Simulation summary

PBEsol on r2SCAN geometries gives the recoil ejection of TiO2 from the surface of initially bare TiN(100), then modified (N replaced by O: 2.8 per nm²) (kick along the outward normal to the group TiO2 as a whole with ligands that it shared with its neighbours, which has 3 Ti-N and 8 O-Ti bonds to the surface and whose Ti lies 0.22 Å below the highest atom, 0.71 nm² cell at 0 K) (remark: not checked against measurements) an E_removal (neutral TiO₂ to infinite separation, unrelaxed) of 16.89 eV.

r2SCAN+rVV10 on r2SCAN geometries gives the recoil ejection of H from the surface of p(2×2)-reconstructed Si(100) slab (initially adsorbate-free, tilted dimers) with H added at a surface density of 1.7 nm⁻² (1.18 nm² slab at 0 K, outermost H launched along the outward normal, 1 bond to substrate Si) (remark: the same calculation in r2SCAN missed its lab check on differences between elements' cohesive energies) a vertical dissociation energy for removing a neutral hydrogen atom at fixed geometry of 3.50 eV.

r2SCAN+rVV10 on r2SCAN geometries predicts that the recoil ejection of MoN from the surface of N-modified Mo(110) (3.6 N nm⁻² added to the bare surface) (kick along the outward normal to the group MoN as a whole with ligands that it shared with its neighbours, which has 10 Mo-Mo and 2 N-Mo bonds to the surface and whose Mo lies 1.08 Å below the highest atom, 0.84 nm² cell at 0 K) (remark: the same calculation in r2SCAN missed its lab check on differences between elements' cohesive energies) has an E_removal (neutral MoN to infinite separation, unrelaxed) of 11.36 eV.

r2SCAN gives the recoil ejection of B from the surface of substrate-free single-layer h-BN (4.06 nm² cell at 0 K, topmost B with 3 B-N bonds to the surface, kick at 25° from the outward normal and a random open azimuth) (remark: not checked against measurements) a vertical dissociation energy for removing a neutral boron atom at fixed geometry of 16.90 eV.